Compound; Space group; System; Theory; Remark; Result
beta-Si3N4; P63/m; Bi on Si's site, in its lowest form at each charge; HSE06 hybrid DFT; not checked against measurements; "(+1/-1) charge transition level above the VBM at -1.5% hydrostatic volume change 1.943 eV; (+1/-1) charge transition level above the VBM at +1.5% hydrostatic volume change 2.005 eV; defect level E(+1/-1) − Ev, (001) biaxial strain of -2% 2.016 eV; defect level E(+1/-1) − Ev, (001) biaxial strain of +2% 1.895 eV; (+1/-1) charge transition level above the VBM at -1% strain under uniaxial stress along [100], most favorable defect orientation 1.918 eV; (+1/-1) charge transition level above the VBM at +1% strain under uniaxial stress along [100], most favorable defect orientation 1.897 eV"
decomposition of surface-bound SiH2Cl to surface-bound SiHCl and hydrogen adatom on Cu(111); -; -; rev-vdW-DF2; this method missed its lab check; activation barrier relative to the adsorbed reactant 0.30 eV
Si (Fd-3m) doped with 0.781 at.% substitutional As (3.9×10²⁰ cm⁻³); -; neutral dopants in a periodic supercell, undoped r2SCAN lattice parameters, without SOC; HSE06 on r2SCAN geometries; not checked against measurements; cell volume times rms matrix element of the dopant potential between conduction states separated by 0.58 Å⁻¹ and lying 0.04 eV from the band edge 35 eV Å³
c-In2O3; -; In monovacancy paired with Mg substituting for In, charge 0, spin 1, on the In site with 6 O at a mean 2.18 Å and the In site with 6 O at a mean 2.19 Å, about C1 symmetry, nucleus: O with 1 O at 1.21 Å, with the most spin; HSE06 hybrid DFT; -; p contribution to the site's PAW-sphere spin magnetisation 0.791 electrons
wurtzite GaN; P63mc; interstitial Ti, charge +2, spin 1, about C3v symmetry, nucleus: N with 4 Ga at 1.98 to 2.02 Å and 1 Ti at 2.34 Å, 2.34 Å from the atom with the most spin, mean of 3 alike; PBEsol on HSE06 geometries; -; "¹⁴N Fermi contact hyperfine constant 4.17 MHz; b(¹⁴N) in A∥ = a + 2b 0.93 MHz; ¹⁴N quadrupole coupling constant e²qQ/h 0.53 MHz; Voronoi atomic spin population ρ 0.050 electrons"
melt-quenched amorphous InGaZnO4 (quench rate 3 K/ps); -; "O atom (of a hydroxyl; neighbours Ga at 1.84 Å (which has 4 O), In at 2.12 Å (5 O); H at 1.004 Å; 1.0 Å from the defect) at interstitial H (charge +1; as a hydroxyl; nearest metals Ga at 2.4 Å, In at 2.6 Å, Zn at 2.7 Å, Zn at 2.7 Å and Ga at 2.9 Å)"; r2SCAN ΔSCF; "a learned potential made the glass; without the cell's charged background, about 0.2 eV higher per unit of positive charge"; O 1s core-level binding energy shift relative to the O average in the defect-free film 1.38 eV
diamond cubic Si; Fd-3m; Sn on Si's site next to interstitial F, charge 0, spin 1/2, about Cs symmetry, nucleus: Si with 3 Si at 2.33 Å and 1 Sn at 2.51 Å, 2.51 Å from the atom with the most spin; HSE06 hybrid DFT; "this charge is never the stable one; probably depends on the cell's size; the isotropic part lacks core polarization"; "²⁹Si A-tensor principal component of least magnitude -39.1 MHz; ²⁹Si hyperfine parameter A2 (principal values ordered by magnitude) -39.7 MHz; ²⁹Si A-tensor eigenvalue of greatest magnitude -49.7 MHz"
ligand-exchange pathway from Si(OCH3)4 + BH3 to SiH(OCH3)3 + BH2OCH3 in the gas phase; -; -; ωB97X-D3(BJ); -; "newly formed Si–H bond distance in product 1 1.48 Å; Si–H Mayer bond order in the first product (new bond) 0.97; Hirshfeld atomic charge of silicon in product 1 0.50 e; d(B–O) of the new bond in the second product 1.34 Å; Mayer bond order of the second product's new boron–oxygen bond 1.38; q_Hirshfeld(B) in product 2 0.19 e"
gaseous MoO2I2; -; name: diiododioxomolybdenum; CCSD(T)//ωB97X-D3(BJ); "not checked against measurements; probably a little low, as the bonds to iodine come out too short"; "EA_v 2.21 eV; vertical detachment energy of the anion 2.97 eV"
a-InGaZnO (In:Ga:Zn = 1:2:1); -; "O atom (bonded to 2 In and 1 Ga; 3.22 Å from the defect) at an O vacancy (charge 0; the missing O was bonded to 1 In, 2 Ga and 1 Zn; nearest metals Ga at 1.6 Å, In at 1.7 Å, Ga at 2.5 Å, Zn at 2.6 Å and In at 3.8 Å)"; r2SCAN meta-GGA; "not checked against measurements; a learned potential made the glass; with the core hole its sign may differ"; "ΔEB(O 1s, initial state) with respect to the pristine-film O average -0.32 eV; O 1s binding energy shift without final-state effects, relative to the same atom in the absence of the defect 0.05 eV"
Ge (Fd-3m) with Al on 3.12% of the Ge sites (1.4×10²¹ cm⁻³); -; periodic array of neutral dopants, at the undoped r2SCAN lattice, no spin-orbit coupling, conduction band edge taken at L; TASK on r2SCAN geometries; not checked against measurements; impurity potential seen by holes 0.40 eV from EV at a crystal momentum transfer of 0.78 Å⁻¹ (rms matrix element × V_cell) 72 eV Å³
gas-phase NH2 elimination from TaCl3(NH2)⁻ yielding TaCl3⁻; -; -; ωB97M-V//ωB97X-D3(BJ); "not checked against measurements; spin-contaminated; a ground state's spin is unsure"; ΔE_diss(0 K) 4.18 eV
substitutional S on one Si site 3.1 Å below the Si-terminated C54-TiSi2(111) surface; -; lattice constants ordered a < b < c; rev-vdW-DF2; the clean surface is partly reconstructed; "vertical position of S above the clean surface's outermost atoms -3.18 Å; S displacement from the ideal lattice site 0.07 Å; nearest S–Ti separation 2.44 Å; nearest S–Si separation 2.58 Å; S Bader charge -1.08 e; maximum relaxation distance of any host atom 0.17 Å"
RbCu4Se3; P4/mmm; r2SCAN structure; HSE06 hybrid DFT; -; "(ρ₀λ)_a, constant mean free path 24.7 ×10⁻¹⁶ Ω m²; ρλ along the c axis at constant λ 133 ×10⁻¹⁶ Ω m²; constant-mean-free-path ρλ (harmonic mean over the three principal axes) 33.9 ×10⁻¹⁶ Ω m²"
two-atom system of uncharged Ti and V in free space; -; energetically lowest electronic state obtained; scalar-relativistic r2SCAN; -; "ΔE from the lowest to the next-lowest electronic configuration found at R = 0.3 Å 0.75 eV; ΔE from the lowest to the next-lowest electronic configuration found at R = 0.35 Å 0.79 eV; ΔE from the lowest to the next-lowest electronic configuration found at R = 0.4 Å 0.44 eV; ΔE from the lowest to the next-lowest electronic configuration found at R = 0.45 Å 0.10 eV; ΔE from the lowest to the next-lowest electronic configuration found at R = 0.5 Å 0.26 eV; ΔE from the lowest to the next-lowest electronic configuration found at R = 0.9 Å 0.85 eV"
gas-phase dissociative ionization e⁻ + ZnF(acac) → ZnF⁺ + acac + 2 e⁻; -; acac: acetylacetonato; r2SCAN-D4//ωB97X-D3(BJ); not checked against measurements; thermodynamic threshold (T = 0 K) 13.66 eV
MoO2Cl2 adsorbed on bare GaAs(110); -; coverage 0.74 per nm², intact; RPBE-D3//r2SCAN+rVV10; the same calculation in r2SCAN+rVV10 missed its lab check; E_slab+ads − E_slab − E_ads,free -1.20 eV
SiO2 on Si(001) (model 3); -; "Si dangling bond (backed by two Si and one O) (charge +1; 1.0 Å into the Si from the interface; nearest its centre are Si at 0.0 Å, O at 1.6 Å and Si at 2.3 Å) in a stack"; PBEsol on HSE06 geometries; "atoms' shifts narrowly missed their lab check; one small model of the interface"; "defect-induced initial-state Si 2p core-level shift for one atom 3.4 Å from the defect center 0.45 eV; defect-induced initial-state Si 2p core-level shift for one atom 3.6 Å from the defect center 0.52 eV; change in Si 2p binding energy on introducing the defect (initial-state model, 2-atom average for the lower-valued of 2 kinds of site 3.8 Å from the defect centre) 0.33 eV; initial-state Si 2p core-electron binding energy shift (ΔCEBE) induced by the defect on one atom lying 3.8 Å from its centre, the higher in value of 2 classes at that radius 0.44 eV; defect-induced initial-state O 1s core-level shift for one atom 3.8 Å from the defect center 0.52 eV; defect-induced initial-state O 1s binding-energy shift averaged over 2 atoms 3.9 Å from the defect center 0.34 eV"
a-Al2O3/a-In3GaZn2O8 stack; -; "O vacancy (charge 0; 4.2 Å into the amorphous Al2O3 from the interface; nearest its centre are Al at 1.5 Å, Al at 1.7 Å and Al at 2.3 Å) in a stack"; PBEsol on HSE06 geometries; "atoms' shifts narrowly missed their lab check; one small model of the interface"; "defect-induced initial-state Al 2p core-level shift for one atom 1.5 Å from the defect center 0.08 eV; defect-induced initial-state Al 2p core-level shift for one atom 1.7 Å from the defect center 0.27 eV; defect-induced initial-state Al 2p core-level shift for one atom 2.3 Å from the defect center -0.08 eV; defect-induced initial-state O 1s core-level shift for one atom 2.3 Å from the defect center 0.23 eV; defect-induced O 1s XPS binding energy shift in the initial-state approximation for an atom located 2.6 Å from the center of the defect, ranked 3rd of the 3 types there in descending order of value -0.64 eV; defect-induced initial-state O 1s binding-energy shift for one atom 2.6 Å from the defect center (2nd highest value among 3 site types at that distance) 0.13 eV"
amorphous Ga2O3; -; "Ga atom (bonded to 5 O; to 6 O without the defect; 2.08 Å from the defect) at an O vacancy (charge +2; the missing O was bonded to 4 Ga; nearest metals Ga at 1.9 Å, Ga at 2.1 Å, Ga at 2.4 Å, Ga at 2.6 Å and Ga at 3.1 Å)"; HSE06 on r2SCAN geometries; "such values missed their lab check; a learned potential made the glass"; ⁷¹Ga quadrupolar coupling constant C_Q -17.9 MHz
two-atom system of uncharged Co and Y in free space; -; head-on impact, CM-frame energies, lowest electronic state obtained; scalar-relativistic PBE0; not checked against measurements; "r_min at 1 eV 1.615 Å; r_min at 3 eV 1.534 Å; r_min at 10 eV 1.393 Å; r_min at 30 eV 1.218 Å; r_min at 100 eV 0.995 Å; r_min at 300 eV 0.796 Å"
Nb-substituted InGaZnO4 (R3m, 25% of the Zn sublattice, 3.1×10²¹ cm⁻³); -; host crystal with unmixed Ga and Zn layers at its undoped r2SCAN lattice constants, regularly spaced neutral dopants, without spin-orbit effects; r2SCAN meta-GGA; not checked against measurements; "rigid-band EF − E_CBM of the pure host at equal electron concentration 1.979 eV; DOS at the Fermi level in the rigid-band approximation (undoped host, same electron density) 3.4e+21 per eV per cm³"
hydroxylated monoclinic ZrO2(-111) facet bearing 4.5 bridging OH groups per square nanometer; -; "reaction C4H9S* → C4H8 + S* + H* at a full inhibitor layer of butanethiol (bound by BuSH + OH* → C4H9S* + H2O; 3.0 per nm²), surface cell area 1.33 nm²"; transition-state theory on r2SCAN+rVV10; "this method missed its lab check on layers' densities and losses; the loss may only thin the layer; with estimated vibrations"; "lg(r_net / s⁻¹) per site, competing pathways excluded, T = 150 °C -12.6; lg(r_net / s⁻¹) per site, competing pathways excluded, T = 250 °C -7.7; lg(r_net / s⁻¹) per site, competing pathways excluded, T = 350 °C -4.3; lg(r_net / s⁻¹) per site, competing pathways excluded, T = 450 °C -1.9"
O diffusion along the bcc Mo Σ5[001](310) STGB; -; -; r2SCAN meta-GGA; this method missed its lab check; "activation energy for migration of interstitial O along [001] 0.87 eV; activation energy for migration of interstitial O along [1-30] 0.97 eV"